{"compound": "molybdenum silicide MoSi₂", "space_group": "No. 139", "system": "vacancy-mediated bismuth diffusion, on Si's site, paired with a vacancy of Si", "method": "RPBE on r²SCAN geometries", "remark": "not checked against measurements; may not be converged with the cell's size", "impurity–vacancy binding energy (positive if attractive) [eV]": 1.11}
{"compound": "nickel silicide NiSi", "space_group": "No. 62", "system": "vacancy-mediated platinum diffusion, starting from Pt on Si's site and a vacancy of Si, whose lowest pair has Pt moved to Ni's site, axes b < a < c", "method": "r2SCAN", "remark": "not checked against measurements; may not be converged with the cell's size; the host rearranges differently round the pair and the lone vacancy", "impurity–vacancy binding energy (positive if attractive) [eV]": 0.34}
{"compound": "iridium silicide IrSi", "space_group": "No. 62", "system": "vacancy-mediated rhodium diffusion, starting from Rh on Si's site and a vacancy of Si, whose lowest pair has Rh moved to Ir's site, axes b < a < c", "method": "PBEsol on r²SCAN geometries", "remark": "not checked against measurements; the host rearranges differently round the pair and the lone vacancy", "impurity–vacancy binding energy (positive if attractive) [eV]": 0.58}
{"compound": "Ru-Ti compound RuTi", "space_group": "No. 221", "system": "vacancy-mediated silicon diffusion, on Ru's site, paired with a vacancy of Ru", "method": "RPBE on r²SCAN geometries", "remark": "not checked against measurements; a structure wasn't relaxed in its final electronic state", "impurity–vacancy binding energy (positive if attractive) [eV]": 0.22}
{"compound": "ruthenium silicide RuSi", "space_group": "No. 221", "system": "vacancy-mediated germanium diffusion, on Ru's site, paired with a vacancy of Ru", "method": "RPBE on r²SCAN geometries", "remark": "not checked against measurements; may not be converged with the cell's size", "impurity–vacancy binding energy (positive if attractive) [eV]": 0.28}
{"compound": "RhSi", "space_group": "Pnma", "system": "Nb migration by the vacancy mechanism, on Rh's site, paired with a vacancy of Rh, axes b < a < c", "method": "RPBE on r²SCAN geometries", "remark": "not checked against measurements; may not be converged with the cell's size", "impurity–vacancy binding energy (positive if attractive) [eV]": 0.28}
{"compound": "OsAl", "space_group": "Pm-3m", "system": "In migration by the vacancy mechanism, on Al's site, paired with a vacancy of Al", "method": "RPBE on r²SCAN geometries", "remark": "not checked against measurements; in the lowest pair an atom of Os has filled the Al vacancy and left its own site empty", "impurity–vacancy binding energy (positive if attractive) [eV]": 0.62}
{"compound": "zirconium nitride ZrN", "space_group": "No. 225", "system": "vacancy-mediated magnesium diffusion, on Zr's site, paired with a vacancy of Zr", "method": "r2SCAN", "remark": "not checked against measurements", "impurity–vacancy binding energy (positive if attractive) [eV]": 0.05}
{"compound": "tantalum carbide TaC", "space_group": "No. 225", "system": "vacancy-mediated calcium diffusion, on Ta's site, paired with a vacancy of Ta", "method": "r2SCAN", "remark": "not checked against measurements", "impurity–vacancy binding energy (positive if attractive) [eV]": -0.11}
{"compound": "titanium silicide Ti₅Si₃", "space_group": "No. 193", "system": "vacancy-mediated germanium diffusion, starting from Ge on Ti's site and a vacancy of Ti, whose lowest pair has Ge moved to Si's site", "method": "r2SCAN", "remark": "not checked against measurements; the host rearranges differently round the pair and the lone vacancy", "impurity–vacancy binding energy (positive if attractive) [eV]": 0.34}
{"compound": "TiAlN2", "space_group": "I41/amd", "system": "Ir migration by the vacancy mechanism, an ordered alloy, on N's site, paired with a vacancy of N", "method": "RPBE on r²SCAN geometries", "remark": "not checked against measurements", "impurity–vacancy binding energy (positive if attractive) [eV]": 1.22}
{"compound": "Sc-Al compound ScAl", "space_group": "No. 221", "system": "vacancy-mediated tin diffusion, starting from Sn on Sc's site and a vacancy of Sc, whose lowest pair has Sn moved to Al's site", "method": "PBEsol on r²SCAN geometries", "remark": "not checked against measurements; may not be converged with the cell's size; the host rearranges differently round the pair and the lone vacancy", "impurity–vacancy binding energy (positive if attractive) [eV]": 0.61}
{"compound": "tantalum nitride TaN", "space_group": "No. 187", "system": "vacancy-mediated osmium diffusion, on Ta's site, paired with a vacancy of Ta", "method": "optB86b-vdW on r²SCAN geometries", "remark": "not checked against measurements", "impurity–vacancy binding energy (positive if attractive) [eV]": 1.68}
{"compound": "Ir-Al compound IrAl", "space_group": "No. 221", "system": "vacancy-mediated rhodium diffusion, on Ir's site, paired with a vacancy of Ir", "method": "PBEsol on r²SCAN geometries", "remark": "not checked against measurements", "impurity–vacancy binding energy (positive if attractive) [eV]": -0.01}
{"compound": "hafnium nitride HfN", "space_group": "No. 225", "system": "vacancy-mediated palladium diffusion, on Hf's site, paired with a vacancy of Hf", "method": "PBEsol on r²SCAN geometries", "remark": "not checked against measurements", "impurity–vacancy binding energy (positive if attractive) [eV]": 0.09}
{"compound": "ZrB2", "space_group": "P6/mmm", "system": "Re migration by the vacancy mechanism, on Zr's site, paired with a vacancy of Zr", "method": "PBEsol on r²SCAN geometries", "remark": "not checked against measurements; may not be converged with the cell's size", "impurity–vacancy binding energy (positive if attractive) [eV]": 0.84}